Simulation summary

DFT-PBE run on TiSi(10-10) slab (P63/mmc), 5.9 Å film (remark: doubtful: it includes the strain energy of another functional's geometry) finished: surface energy per unit area = 1.35 J m⁻²
DFT-PBE run on α-cristobalite-like CO2(001) slab (P41212), 16.9 Å film finished: surface energy per unit area = -0.73 J m⁻²
DFT-PBEsol run on NiFe2(10-11) slab (P-3m1), 9.9 Å film finished: surface energy per unit area = 2.43 J m⁻²
PET-OMat-S (machine-learned potential) run on face-centered tetragonal In(110) slab, 12.2 Å film finished: surface energy per unit area = 0.30 J m⁻² [experimental value: In (I4/mmm): mean surface energy 0.63 J/m² (generally measured just below the melting point)]
DFT-PBE run on Ni2ScLuSb2(11-20) slab (R3m), 4.3 Å film (remark: doubtful: it includes the strain energy of another functional's geometry) finished: surface energy per unit area = 1.24 J m⁻²
DFT-r2SCAN run on GeCSi6(010) slab (Cm), 5.5 Å film (remark: doubtful: the cells may differ in a second way, such as a distortion that only some of them made, so their differences needn't come from the stated change) finished: surface energy per unit area = 1.35 J m⁻²
DFT-r2SCAN run on Ti4HfN5(001) slab (I4/m), 6.5 Å film (remark: doubtful: it includes the strain energy of another functional's geometry) finished: surface energy per unit area = 1.52 J m⁻²
MACE-MPA-0 (machine-learned potential) run on InLiO (P4/mmm), (110) surface, 4.1 Å film finished: surface energy per unit area = 0.67 J m⁻²
EAM (force field) run on FeCo (Pm-3m), (110) surface, 11.9 Å film finished: surface energy per unit area = 1.75 J m⁻²
PET-OMat-S (machine-learned potential) run on TaNbAsP (Imm2), (010) surface, 3.4 Å film finished: surface energy per unit area = 1.81 J m⁻²
DFT-PBE run on PdNiSi4 (R-3m), (11-20) surface, 5.9 Å film (remark: doubtful: it includes the strain energy of another functional's geometry) finished: surface energy per unit area = 1.06 J m⁻²
PET-OMAD-S (machine-learned potential) run on AlGaNAs(11-20) slab (P3m1), 5.4 Å film finished: surface energy per unit area = 0.46 J m⁻²
PET-OMat-S (machine-learned potential) run on Pt2GeSi(100) slab (Pmma), 7.3 Å film finished: surface energy per unit area = 0.52 J m⁻²
DFT-PBEsol run on cubic NiP2(001) slab, 5.4 Å film finished: surface energy per unit area = 1.15 J m⁻²
DFT (LDA) run on GaSe (P63/mmc), (10-10) surface, 9.8 Å film (remark: doubtful: it includes the strain energy of another functional's geometry) finished: surface energy per unit area = 0.52 J m⁻²
DFT-PBE run on WC-type VN (P-6m2), (11-20) surface, 8.2 Å film finished: surface energy per unit area = 3.21 J m⁻²